SiO2 on (110)-oriented Si, Si atom (bonded to 4 Si at 2.36 to 2.52 Å; 3.5 Å from the defect's centre; 8.5 Å into the Si from the interface) at a Si vacancy (charge 0; 6.7 Å into the Si from the interface) in a stack
functional: PBEsol ΔSCF on HSE06 geometries
remark: atoms' shifts narrowly missed their lab check; one small model of the interface; the frozen core made Si's shifts 12% too large in test molecules
EB(Si 2p, with defect) − EB(Si 2p, same atom without defect): 0.13 eV
initial-state Si 2p binding energy shift relative to the same atom in the defect-free structure: 0.28 eV
final-state contribution to the Si 2p core-level shift relative to the same atom without the defect: -0.15 eV